Y<sub>5</sub>RuCu<sub>4</sub> [P4/mmm, #123] was studied in r²SCAN, where its resistivity temperature coefficient α at 300 K equals 0.35 % per K, its electrical resistivity at 77 K equals 5.2 uOhm cm, its electrical resistivity ρ at 300 K of a 8 nm wire oriented along the most favourable of the three axes equals 35 uOhm cm, its 300 K current-weighted mean free path of conduction electrons equals 5.7 nm, its τ<sub>Drude</sub> (300 K) equals 9.9 fs and its Wiedemann–Franz estimate of κ<sub>e</sub> at T = 300 K equals 28 W m-1 K-1.
Within r²SCAN, AlCmO<sub>3</sub> [R-3c, #167] (temp. 600 K) is found to have a phonon frequency at 50% of cumulative κ<sub>lat</sub> (grain size 100 nm) of 252 1/cm and a phonon frequency at 90% of cumulative κ<sub>lat</sub> (grain size 100 nm) of 568 1/cm.
Holes in CuScTe2 [C2/m] was studied in HSE06 + spin-orbit coupling, where its thermopower at 300 K for a doping level of 1e+18 cm⁻³ equals 339 μV/K, its thermopower at 300 K for a doping level of 1e+19 cm⁻³ equals 167 μV/K and its thermopower at 300 K for a doping level of 1e+20 cm⁻³ equals 75 μV/K.
elemental silicon [I-43m, #217] was studied in r²SCAN, where its electron polaron coupling constant α equals 0.010, its polaron binding energy for electrons equals 0.49 meV, its electron polaron effective mass equals 1.0 m_e, its Fröhlich α (holes) equals 0.008, its binding energy of the hole polaron equals 0.37 meV and its effective mass of the hole polaron equals 0.43 m_e.
YWN3 [R3c] was studied in r²SCAN (remark: signs depend on the cell's orientation), where its ionic contribution to the Pockels coefficient r<sub>33</sub> equals 10.5 pm/V, its ionic contribution to the Pockels coefficient r<sub>51</sub> equals 10.5 pm/V, its ionic contribution to the Pockels coefficient r<sub>13</sub> equals 4.29 pm/V and its ionic contribution to the Pockels coefficient r<sub>22</sub> equals 3.71 pm/V.
Within HSE, Gd<sub>2</sub>ReO<sub>5</sub> [P4/n, #85] is found to have an ion-clamped dielectric constant of 4.79, a real part of the refractive index of 2.19, a birefringence of 0.029, a below-bandgap Fresnel reflectance of 0.139 and an electronic dipole polarizability of 14.0 Å³ per formula unit.
Within r2SCAN + spin-orbit coupling, CB electrons in β-copper(I) gallium oxide (remark: The undoped crystal's own electrons and holes change the coefficient by 10 μV/K or more up to 10¹⁹ per cm³ at 600 K and up to 10¹⁹ at 900 K, and the second set's often at heavier doping and lower temperature too. Those values hang on the gap, and on giving electrons and holes the same relaxation time. r2SCAN usually makes a gap too narrow. HSE06 gives these bands a gap of 1.53 eV) is found to have a thermopower at 300 K for a doping level of 1e+18 cm⁻³ of -478 μV/K, a thermopower at 300 K for a doping level of 1e+19 cm⁻³ of -283 μV/K, a thermopower at 300 K for a doping level of 1e+20 cm⁻³ of -109 μV/K and a thermopower at 300 K for a doping level of 1e+21 cm⁻³ of -22 μV/K.
BaInGeF [P4/nmm, #129] was studied in r2SCAN+rVV10, where its vibrational contribution to the free energy at 50 K equals 25 meV/atom, its vibrational contribution to the free energy at 100 K equals 19 meV/atom, its vibrational contribution to the free energy at 200 K equals -5 meV/atom, its vibrational contribution to the free energy at 298 K equals -40 meV/atom, its vibrational contribution to the free energy at 600 K equals -192 meV/atom and its vibrational contribution to the free energy at 1000 K equals -453 meV/atom.
Bi<sub>2</sub>In<sub>2</sub>Se<sub>5</sub> [P-3m1, #164] was studied in r2SCAN+rVV10, where its mean atomic volume equals 27.1 Å³/atom.
Within r²SCAN, Zn2HfO4 [C2/m] (at 300 K) is found to have an a-axis κ<sub>ph</sub> within one 100 nm crystallite of 4.8 W m-1 K-1, a lattice thermal conductivity along the b axis within a single 100 nm grain of 9.9 W m-1 K-1 and a lattice thermal conductivity along the c axis within a single 100 nm grain of 6.0 W m-1 K-1.
Co<sub>4</sub>SnSe<sub>8</sub> [F-43m, #216] (temp. 600 K) was studied in r²SCAN, where its lattice contribution to the thermal conductivity equals 3.5 W m-1 K-1, its k<sub>L</sub> (no isotope scattering) equals 3.6 W m-1 K-1, its lattice thermal conductivity including grain-boundary scattering (100 nm grains) equals 2.4 W m-1 K-1, its thermal diffusivity due to phonons equals 1.8 mm²/s, its volumetric heat capacity at constant volume equals 1.94 MJ/(m³ K) and its anharmonic linewidth/frequency (heat-capacity-weighted, %) equals 1.9.
pyrite iron disulphide (temp. 600 K) was studied in r²SCAN, where its cubic anharmonicity of the forces at classical thermal amplitudes as a percentage of the harmonic term equals 14, its % of heat-carrying phonon scattering from 4ph processes equals 13 and its off-diagonal contribution to lattice thermal conductivity in percent equals 2.